DFT results

crystal  functional  remark  result
Pm-3m TlCl(110) on Fm-3m MgO(100)  r²SCAN+rVV10  -  W_sep 0.45 J/m²; minimum interfacial distance 2.76 angstrom; interfacial dipole shift 0.01 eV
LaTe(100) grown on Bi4Ge3O12(100)  r²SCAN+rVV10  this method failed a lab check: work of separation  W_sep 1.99 J/m²
Au(111) bonded to B2O3(01−11)  r²SCAN+rVV10 with HSE06 band edges  -  n-SBH 3.84 eV
TiAl(101) bonded to β-gallia-type Ga2O3(100)  r²SCAN+rVV10  this method failed its lab check  W_sep 1.28 J/m²; work of adhesion (capped at twice the metal surface energy) 1.28 J/m²; θ_c 112 degrees
crystalline Hf3TiN4 on top of a-Al2O3, with 4.5 O/nm² at the interface  r2SCAN  a learned potential made the glass  vacuum work function of the electrode cleaved from the insulator 5.270 eV
GaN/a-Er0.6Nb0.4O1.9 interface  r2SCAN  a learned potential made the glass  insulator density 6.762 g cm⁻³; insulator ε_∞ 4.037
NaNbO3/BaTiO3 heterostructure, pseudomorphic on KTaO3(001)  a dielectric-dependent hybrid + spin-orbit coupling  this method failed a lab check: barrier for electrons  E_c(BaTiO3) - E_c(NaNbO3) 0.125 eV
Si0.5Ge0.5/Si(001) interface  HSE06  the alloy is an ordered stand-in  E_v(Si0.5Ge0.5) - E_v(Si) 0.38 eV; E_c(Si0.5Ge0.5) - E_c(Si) 0.08 eV